{"formula": "Cu₂PdSe₄", "sg": "Imma", "xc": "r²SCAN", "N_3d(E_F) of Cu in states/(eV·Cu atom)": 0.46, "N_4d(E_F) of Pd in states/(eV·Pd atom)": 0.23, "N_4p(E_F) of Se in states/(eV·Se atom)": 0.70}
{"formula": "Pb₂OsO₆", "sg": "P2₁/c", "xc": "r²SCAN", "ε_2^inter(3 eV)": 7.6, "ε_2^inter(5 eV)": 2.8}
{"formula": "Ag₃VCl₂F₆", "sg": "C2/m", "xc": "r²SCAN", "heat of formation [eV per atom]": -1.92}
{"formula": "Ag₃CrF₈", "sg": "C222", "xc": "r2SCAN+U", "DOS at the Fermi level [per eV per atom]": 0.11}
{"formula": "Ba₂In₄Sn₃Ge", "sg": "P-4m2", "xc": "r²SCAN", "absorption cross section per unit volume of a small sphere in water from 400 to 700 nm [μm²/μm³]": 12, "absorption cross section per unit volume of a small sphere in water from 700 to 1350 nm [μm²/μm³]": 5.1}
{"formula": "Ti₆CuZn", "sg": "P4/mmm", "xc": "r²SCAN", "DOS at the Fermi level [per eV per atom]": 1.20}
{"formula": "TlFeCl5", "sg": "P-1", "xc": "r2SCAN+U+rVV10", "average Bader volume per Tl atom [Å³]": 25.6, "average Bader volume per Fe atom [Å³]": 11.1, "average Bader volume per Cl atom [Å³]": 32.2}
{"formula": "Ca₂YFe₄SbO₁₂", "sg": "P-1", "xc": "r2SCAN+U", "net spin moment with SOC [μB per formula unit]": 10.00}
{"formula": "Cs₃NaZn₂H₈", "sg": "P-3m1", "xc": "r²SCAN", "Zn quadrupolar coupling constant C_Q (absolute value) [MHz]": 8.42, "position of the highest-frequency peak in the zinc NQR spectrum [MHz]": 2.53}
{"formula": "tysonite-type BiF₃", "xc": "r2SCAN shifted to the HSE06 gap", "direct optical absorption onset E_onset at 1 μm⁻¹ [eV]": 6.91, "calculated blueshift of the absorption onset from the bandgap [eV]": 0.06, "direct optical absorption onset E_onset at 10 μm⁻¹ [eV]": 6.94, "direct absorption coefficient at 589 nm [per μm]": 0.00, "photovoltaic efficiency limit of a 0.5 μm film from direct optical transitions [%]": 0.0}
{"formula": "La2ReOs2B5", "sg": "C2", "xc": "r²SCAN", "heat of formation [eV per atom]": -0.53}
{"formula": "Fr2Te2Se3", "sg": "C2/m", "xc": "r2SCAN+rVV10", "n(Te 5s) per atom summed over filled states": 1.9, "band center ε_5s − E_F of occupied Te states [eV]": -11.36, "n(Te 5p) per atom summed over filled states": 3.9, "band center ε_5p − E_F of occupied Te states [eV]": -3.25, "n(Se 4p) per atom summed over filled states": 4.6, "band center ε_4p − E_F of occupied Se states [eV]": -2.56}
{"formula": "Ca₆IrTe₂", "sg": "P-62m", "xc": "r2SCAN+rVV10", "bare conduction-electron plasma energy E_p [eV]": 1.46, "lowest bare plasma energy over all polarisations [eV]": 0.94, "lowest plasmon energy [eV]": 9.44, "interband threshold energy E_ib [eV]": 0.36, "percentage of solar radiation absorbed by an opaque slab [%]": 57, "luminous transmittance T_lum for a 10 nm thin film [%]": 47}
{"formula": "BaCu₄Se₄", "sg": "I4/m", "xc": "r²SCAN", "electric field gradient (EFG) V_zz at barium nuclei [×10²¹ V/m²]": -1.63, "barium electric field gradient (EFG) asymmetry parameter": 0.00, "Ba quadrupolar coupling constant C_Q (absolute value) [MHz]": 9.30, "position of the highest-frequency peak in the barium NQR spectrum [MHz]": 4.65, "electric field gradient (EFG) V_zz at copper nuclei [×10²¹ V/m²]": 2.12, "copper electric field gradient (EFG) asymmetry parameter": 0.29}
{"formula": "PdPtZnAl", "sg": "F-43m", "xc": "r²SCAN", "bare plasma frequency ω_pl [eV]": 8.09, "√⟨v_F²⟩ [×10⁵ m/s]": 10.1, "λ × ρ_0 [×10⁻¹⁶ Ω m²]": 7.79}
{"formula": "Hf₂IrZn", "sg": "P4/mmm", "xc": "r²SCAN", "lightness in the CIE L*a*b* color space": 78, "redness (a*)": -2, "b*": 6, "CIELAB chroma C*": 6}
{"formula": "Mo₂(PO₄)₃", "sg": "P1", "xc": "r2SCAN+U", "ΔE_hull [meV per atom]": 16, "crystallographic density D_x [g/cm^3]": 3.32}
{"formula": "Cs₄Al₂S₅", "sg": "P-1", "xc": "r2SCAN+rVV10", "calculated minimum direct energy gap [eV]": 3.55}
{"formula": "YScB₄", "sg": "Immm", "xc": "r²SCAN", "volume per atom [Å³/atom]": 11.2}
{"formula": "MgPtIn", "sg": "P-62m", "xc": "r²SCAN", "bare plasma frequency ω_pl [eV]": 5.76, "√⟨v_F²⟩ [×10⁵ m/s]": 8.92, "λ × ρ_0 [×10⁻¹⁶ Ω m²]": 13.9, "minimum unscreened plasma frequency [eV]": 4.87, "largest principal plasma frequency [eV]": 6.16, "ρλ along the most favorable axis [×10⁻¹⁶ Ω m²]": 12.7}
{"formula": "ScMg₂Bi", "sg": "P4/mmm", "xc": "r²SCAN", "Mg quadrupolar coupling constant C_Q (absolute value) [MHz]": 7.18, "position of the highest-frequency peak in the magnesium NQR spectrum [MHz]": 2.11, "electric field gradient (EFG) V_zz at bismuth nuclei [×10²¹ V/m²]": 38.7, "bismuth electric field gradient (EFG) asymmetry parameter": 0.00, "Bi quadrupolar coupling constant C_Q (absolute value) [MHz]": 395, "position of the highest-frequency peak in the bismuth NQR spectrum [MHz]": 65.8}
{"formula": "Y₆BiSb₂Se₃", "sg": "C2/m", "xc": "r2SCAN+rVV10", "Fermi-level DOS including spin-orbit effects [per eV per atom]": 0.39}
{"formula": "HfZr₂Ni₂Pt₂As₄", "sg": "Pm", "xc": "r²SCAN", "n(Pt 5d) per atom summed over filled states": 8.8, "band center ε_5d − E_F of occupied Pt states [eV]": -4.04, "n(As 4s) per atom summed over filled states": 1.6, "band center ε_4s − E_F of occupied As states [eV]": -12.30, "n(As 4p) per atom summed over filled states": 3.7, "band center ε_4p − E_F of occupied As states [eV]": -4.52}
{"formula": "Y2ZnGa3", "sg": "Fmmm", "xc": "r²SCAN", "mean ε2 over 800–2500 nm (interband only, no Drude term)": 18}
{"formula": "Mg₈Pt₂Au", "sg": "Immm", "xc": "r²SCAN", "wavelength of the reflectance dip [nm]": 520, "dip reflectivity R_dip [%]": 52}
{"formula": "Na6NiI8", "sg": "Fm-3m", "xc": "r2SCAN+U+rVV10", "n(Ni 3d) per atom summed over filled states": 8.4, "barycentre of the filled part of the Ni 3d band referenced to the valence band edge E_v [eV]": -3.50, "n(I 5p) per atom summed over filled states": 5.6, "barycentre of the filled part of the I 5p band referenced to the valence band edge E_v [eV]": -1.18}
{"formula": "C₂₂H₁₄N₄O₄", "sg": "P-1", "xc": "HSE06", "calculated minimum direct energy gap [eV]": 1.98, "calculated band gap with SOC [eV]": 1.98}
{"formula": "CsTlNpSe3", "sg": "P21/m", "xc": "HSE06", "calculated band-gap energy [eV]": 1.71}
{"formula": "MnFeZn₂", "sg": "Cmmm", "xc": "r²SCAN", "real part of the dielectric constant at a wavelength of 633 nm": -4.7, "imaginary part of the dielectric constant at a wavelength of 633 nm": 15}
{"formula": "Ca₂InO₃F", "sg": "P4/nmm", "xc": "HSE06", "calculated minimum direct energy gap [eV]": 4.67, "calculated band gap with SOC [eV]": 3.64}
{"formula": "NiPt₉Ga₂", "sg": "P4/mmm", "xc": "r²SCAN", "volume per atom [Å³/atom]": 14.8}
{"formula": "ordered Y₂Se₂.₅S₀.₅", "sg": "C2/m", "xc": "r2SCAN+rVV10", "Y–Se nearest-neighbor distance [Å]": 2.72, "Y–S nearest-neighbor distance [Å]": 2.89}